| compound | space group | case | functional | density of states within about 0.4 eV of the Fermi level [states/eV per atom] |
|---|---|---|---|---|
| ordered W0.375Mo0.625 | Pmmm, #47 | neutral vacant Mo site (site 2 of 4), 32 atoms per supercell | r²SCAN | 0.539 |